We ran r2SCAN on Hf₅RuRh₄ (space group P4/mmm) and found that its CIE 1976 lightness is 67, its color coordinate a* is 9, its yellowness (b*) is 4 and its CIELAB chroma is 10.
When Ti3Fe2Cu (space group P4/mmm) is calculated with r2SCAN, the saturation magnetic polarisation J_s is 0.024 T and the spin polarization ratio at the Fermi level is -14 %.